Computed values

## SOCl2 adsorbed on α-cristobalite SiO2(101) with 4.9 single silanols per nm², coverage 0.61 per nm², intact
HSE06-D3//r2SCAN+rVV10 results
remark: the same calculation in r2SCAN+rVV10 missed its lab check
binding energy to the surface (negative if bound): -0.58 eV

## (2×2) phase of fcc-site O on Ir(111) at 1/4 ML coverage, O atom (bonded to C; one of 4 alike) of intact adsorbed Mo(CO)6, coverage 0.98 per nm²
r2SCAN ΔSCF on r2SCAN+rVV10 geometries results
remark: its lab check passed, but had no case like this; partly dissociated, with a bond stretched by over 18%; at best metastable, as a reacted form is lower; a bond of the surface opens
O 1s core-level binding energy relative to EF (calibrated against one experimental peak): 532.57 eV

## clean monoclinic HfO2(-111) surface, etch step CF3I(g) → CF3 (on 1 Hf and 1 O) + I (on 2 Hf) (CF3I breaking its C-I bond), 1.31 nm² cell
transition-state theory on r2SCAN+rVV10 results
remark: not checked against measurements
log10 of the reaction rate per free site (s⁻¹) from the gas at 1 Torr and 25 °C: -18.8
log10 of the reaction rate per free site (s⁻¹) from the gas at 1 Torr and 250 °C: -10.2
log10 of the reaction rate per free site (s⁻¹) from the gas at 1 Torr and 600 °C: -5.4
log10 of the unimolecular rate constant in s⁻¹ at 25 °C, adsorbed state to transition state: -18.8
log10 of the unimolecular rate constant in s⁻¹ at 250 °C, adsorbed state to transition state: -5.2
log10 of the unimolecular rate constant in s⁻¹ at 600 °C, adsorbed state to transition state: 2.0

## amorphous Al2O3 with 7.2 OH per 100 Å² of surface, reaction C6H4N3* + H* → benzotriazole at a full inhibitor layer of benzotriazole (bound by benzotriazole + OH* → C6H4N3* + H2O; 3.6 per nm²), 1.11 nm² cell
r2SCAN+rVV10 results
remark: this method missed its lab check on layers' densities and losses; one patch of a glass that a learned potential made; other bonds change too; the slab has a lower form
activation energy (E_act): 0.04 eV
largest step barrier relative to a minimum on the path: 0.11 eV
energy change of reaction, with the products still adsorbed: -0.21 eV
ΔE_rxn (separated products): 1.43 eV
desorption energy of the gaseous by-product: 1.63 eV